Simulation summary

compound	symmetry	system	method	remark	²⁵Mg NQCC [MHz]	Voronoi spin population of the atom [electrons]
alpha-quartz SiO2	P3221	Mg on Si's site next to N on O's site, charge +1, spin 1, about C1 symmetry, nucleus: Mg with 4 O at 1.84 to 2.19 Å, part of the defect, 3.49 Å from the atom with the most spin	PBEsol on HSE06 geometries	-	21.1	0.000
B1 magnesium monoxide	-	O self-interstitial, charge +1, spin 1/2, about C2h symmetry, nucleus: Mg with 6 O at 1.97 to 2.12 Å, 2.12 Å from the atom with the most spin, mean of 2 alike	r²SCAN on HSE06 geometries	-	2.19	0.002
β-Si3N4	P63/m	Mg on Si's site next to a vacancy of N, charge 0, spin 1/2, on the N site with 3 Si at a mean 1.73 Å, about Cs symmetry, nucleus: Mg with 3 N at 1.93 to 1.94 Å, part of the defect, 3.2 Å from the atom with the most spin	r²SCAN on HSE06 geometries	this charge is never the stable one	22.8	0.113
baddeleyite-type hafnium dioxide	-	Mg-vacancy pair (Mg_Hf–V_O), charge +1, spin 1/2, on the O site with 3 Hf at a mean 2.08 Å, about C1 symmetry, nucleus: Mg with 6 O at 2.07 to 2.18 Å, part of the defect, 2.18 Å from the atom with the most spin	DD-PBE0 on HSE06 geometries	this charge is never the stable one	-8.48	-0.003
alpha-aluminium oxide	R-3c	Mg-H pair (Mg_Al–H_i), charge +2, spin 1, about C1 symmetry, nucleus: Mg with 6 O at 1.89 to 2.18 Å, part of the defect, 3.32 Å from the atom with the most spin	r²SCAN on HSE06 geometries	-	12.0	-0.001